Ca2PdSi3 (space group No. 69) / r2SCAN / NN Si–Si separation: 2.35 angstrom / closest Pd–Si contact distance: 2.37 angstrom / closest Ca–Pd contact distance: 3.18 angstrom
SrCu2InS4 (space group No. 121) / r2SCAN / closest Cu–S contact distance: 2.38 angstrom / closest In–S contact distance: 2.48 angstrom / closest Sr–S contact distance: 3.04 angstrom
Y4FeB14 (space group P4/mnc) / r2SCAN / NN B–B separation: 1.68 angstrom / closest Fe–B contact distance: 2.16 angstrom / closest Y–B contact distance: 2.65 angstrom
Rb7K5O6 (space group No. 38) / r2SCAN+rVV10 / closest K–O contact distance: 2.59 angstrom / closest Rb–O contact distance: 2.64 angstrom
ScHf2CuAu2Zn3 (space group No. 38) / r2SCAN / closest Cu–Zn contact distance: 2.49 angstrom / closest Au–Zn contact distance: 2.72 angstrom / closest Hf–Au contact distance: 2.80 angstrom / closest Sc–Au contact distance: 2.81 angstrom
Rb5Pa3Te8 (space group No. 166) / r2SCAN+rVV10 / closest Pa–Te contact distance: 3.13 angstrom / closest Rb–Te contact distance: 3.41 angstrom
RbErGeBr6 (space group No. 149) / r2SCAN+rVV10 / closest Er–Br contact distance: 2.76 angstrom / closest Ge–Br contact distance: 2.80 angstrom / closest Rb–Br contact distance: 3.36 angstrom
C10H10O6 (space group No. 2) / r2SCAN+rVV10 / closest H–O contact distance: 1.02 angstrom / closest C–H contact distance: 1.08 angstrom / closest C–O contact distance: 1.23 angstrom
LaCo4Cu (space group No. 187) / r2SCAN / NN Co–Co separation: 2.47 angstrom / closest Co–Cu contact distance: 2.48 angstrom / closest La–Co contact distance: 2.90 angstrom
C6H8Li2O10S2 (space group No. 2) / r2SCAN+rVV10 / closest H–O contact distance: 0.97 angstrom / closest H–C contact distance: 1.08 angstrom / closest C–O contact distance: 1.34 angstrom / NN C–C separation: 1.38 angstrom / closest O–S contact distance: 1.46 angstrom / closest Li–O contact distance: 1.89 angstrom
V3RuRh2 (space group No. 65) / r2SCAN / closest V–Ru contact distance: 2.60 angstrom / closest V–Rh contact distance: 2.62 angstrom
La2PdZn4Ga3 (space group No. 115) / r2SCAN / closest Zn–Ga contact distance: 2.47 angstrom / closest Pd–Zn contact distance: 2.53 angstrom / closest La–Ga contact distance: 3.31 angstrom